HSE06 predicts that the point defect Mo_{Al} in B8 AlP (substitution level 1/24) has a DOS near EF (about ±0.4 eV) of 0.103 states/eV per atom, a spin polarisation near the Fermi level of 14.90 %, a M_tot per cell of 2.605 μ_B and a largest atomic spin magnetic moment of 1.867 μ_B. r2SCAN predicts that tetragonal AgCu₂Zn₃ (P4/mmm) has a DOS near EF (about ±0.4 eV) of 0.219 states/eV per atom. PBEsol predicts that the point defect S_{C} in orthorhombic Sc₃CP (Cmcm) (substitution level 1/6) (remark: doubtful: the average over energy may be far from the value at the Fermi level itself, and can even change the other way) has a DOS near EF (about ±0.4 eV) of 0.720 states/eV per atom. WC predicts that cubic ScRhCu₄ (F4̄3m) has a DOS near EF (about ±0.4 eV) of 0.623 states/eV per atom. PBEsol predicts that Hf2AlGe4 (P-4m2) has a DOS near EF (about ±0.4 eV) of 0.260 states/eV per atom, an arithmetic mean of the Voigt and Reuss shear moduli of 62.66 GPa, a VRH-averaged elastic modulus E of 158.0 GPa, an elastic tensor component C11 of 177.3 GPa, an elastic tensor component C12 of 100.7 GPa and an elastic tensor component C13 of 74.06 GPa. HSE06 gives Mg substituting for Ti in TiAl2 (I41/amd) (5% Mg) a DOS near EF (about ±0.4 eV) of 0.322 states/eV per atom. PBEsol predicts that the point defect Ag_{Au} in cubic BaAu₄Bi (F4̄3m) (substitution level 1/16) has a DOS near EF (about ±0.4 eV) of 0.315 states/eV per atom. r2SCAN gives tetragonal Ni₂Al₃ (I4/mmm) a DOS near EF (about ±0.4 eV) of 0.257 states/eV per atom. HSE06 gives trigonal Au₄In₃Sn₃ (P3m1) a DOS near EF (about ±0.4 eV) of 0.320 states/eV per atom. PBEsol predicts that monoclinic Pd₄Cd₄Bi (C2/m) has a DOS near EF (about ±0.4 eV) of 0.377 states/eV per atom. PBEsol gives the point defect V_{Sc} (q = 0) (next to 12 Fe, 3 Mg and 1 Sc) in rhombohedral MgSc₃Fe₈ (R3m) (supercell of 36 atoms) a DOS near EF (about ±0.4 eV) of 0.942 states/eV per atom, a spin polarisation near the Fermi level of -8.55 %, a M_tot per cell of 33.29 μ_B and a largest atomic spin magnetic moment of 1.708 μ_B. HSE06 predicts that hexagonal VNi₇ (P6̄m2) has a DOS near EF (about ±0.4 eV) of 0.797 states/eV per atom. PBEsol gives Cr5B6 (Cmmm) a DOS near EF (about ±0.4 eV) of 0.654 states/eV per atom. optB88-vdW predicts that the point defect V_{As} (q = 0) (site 2 of 2) in tetragonal ordered La₄As₂.₅P₀.₅ (I4̄) (supercell of 28 atoms) has a DOS near EF (about ±0.4 eV) of 0.881 states/eV per atom. r2SCAN gives Ti3Sb (I4/mcm) a DOS near EF (about ±0.4 eV) of 0.979 states/eV per atom. r²SCAN+D3(BJ) predicts that the point defect Cl_{S} (site 5 of 5) in monoclinic ordered SnS₁.₂₅Se₀.₂₅Te₀.₅ (Pm) (substitution level 1/10) has a DOS near EF (about ±0.4 eV) of 0.236 states/eV per atom. WC gives the point defect Re_{Ti} in anti-CdI2-type Ti₂O (P3̄m1) (substitution level 1/18) a DOS near EF (about ±0.4 eV) of 0.486 states/eV per atom. optB88-vdW gives the point defect Rb_{Sr} (site 2 of 3) in trigonal Sr₃Mn₂FeO₉ (P3m1) (substitution level 1/9) a DOS near EF (about ±0.4 eV) of 0.298 states/eV per atom, a spin polarisation near the Fermi level of 11.57 %, a M_tot per cell of 11 μ_B and a largest atomic spin magnetic moment of 2.749 μ_B. PBEsol predicts that the point defect In_{Zn} (12-fold site) in monoclinic AgCu₄Zn₈ (C2/m) (substitution level 1/16) has a DOS near EF (about ±0.4 eV) of 0.180 states/eV per atom. r²SCAN+rVV10 predicts that the point defect V_{Te} (q = 0) (site 2 of 10) in monoclinic Ta₄WTe₁₀ (Cm) (supercell of 45 atoms) has a DOS near EF (about ±0.4 eV) of 0.506 states/eV per atom. r2SCAN gives the point defect Fe_{Cu} (q = 0) in tetragonal Ti₂FeRh₂CuAl₂ (P4̄m2) (supercell of 32 atoms) a DOS near EF (about ±0.4 eV) of 0.357 states/eV per atom. r2SCAN predicts that Zn substituting for Cu in TiCu2Ga (Fm-3m) (1 in 16) has a DOS near EF (about ±0.4 eV) of 0.419 states/eV per atom. HSE06 predicts that the point defect V_{Sr} (q = 0) (site 2 of 2) in trigonal Sr₃HfAl₂O₉ (P3̄m1) (supercell of 45 atoms) has a DOS near EF (about ±0.4 eV) of 0.455 states/eV per atom. HSE06+D3(BJ) gives monoclinic ordered InSbSe₀.₅Te₂.₅ (Cm) a DOS near EF (about ±0.4 eV) of 0.084 states/eV per atom.